{"compound": "Sb2OSSe", "space_group": "C2/m", "method": "r²SCAN+D3(BJ)", "me* [m₀]": 0.30}
{"compound": "Ba2Nb2O7", "space_group": "C2/m, no. 12", "method": "r2SCAN", "me* [m₀]": 0.58}
{"compound": "Sr2Mn2SnO8", "space_group": "C2/m, no. 12", "method": "PBEsol", "remark": "doubtful", "me* [m₀]": 1.93}
{"compound": "LaSc3O6", "space_group": "R3, no. 146", "method": "PBEsol", "remark": "doubtful", "me* [m₀]": 3.91}
{"compound": "Sr2Sn2Se3S", "space_group": "Cm, no. 8", "method": "AM05", "me* [m₀]": 0.20}
{"compound": "CsKAs2F8", "space_group": "C2, no. 5", "method": "r2SCAN", "me* [m₀]": 1.54}
{"compound": "rock-salt magnesium selenide", "space_group": "Fm-3m, no. 225", "method": "PBEsol", "remark": "doubtful", "me* [m₀]": 0.28}
{"compound": "Te2As2S", "space_group": "R-3m, no. 166", "method": "MS-PBEl", "me* [m₀]": 0.10}
{"compound": "Sc2BiSbTe6", "space_group": "Pm, no. 6", "method": "HSEsol", "remark": "doubtful", "me* [m₀]": 0.75}
{"compound": "MgCd2STe2", "space_group": "P3m1", "method": "PBEsol", "me* [m₀]": 0.11}
{"compound": "CuAg3Cd2I8", "space_group": "C2, no. 5", "method": "PBEsol", "me* [m₀]": 0.21}
{"compound": "Hf2ZrSnS8", "space_group": "C2/m, no. 12", "method": "rVV10", "me* [m₀]": 0.55}
{"compound": "NaAgCd2In2S6", "space_group": "Pm, no. 6", "method": "r2SCAN", "me* [m₀]": 0.18}
{"compound": "carborundum", "space_group": "R3m, no. 160", "system": "free-standing 2D crystal, 3 ML", "method": "HISS", "me* [m₀]": 0.40}
{"compound": "LuBiO4", "space_group": "C2/c, no. 15", "method": "r2SCAN", "me* [m₀]": 0.29}
{"compound": "MgTeMoO6", "space_group": "P2_12_12, no. 18", "method": "EV93", "remark": "doubtful", "me* [m₀]": 1.75}